A (100) film of SrRhZn (about 9 Å thick (on the ordered crystal's own axes), with Co for the outermost Rh) was studied in PBEsol (remark: doubtful), where its density of states within about 0.2 eV of the Fermi energy equals 0.572 states/eV per atom.
the AlNiHf (10$\bar{1}$0) surface in #189 (thickness t = 17.7 Å) was studied in PBEsol, where its density of states within about 0.2 eV of the Fermi energy equals 0.535 states/eV per atom.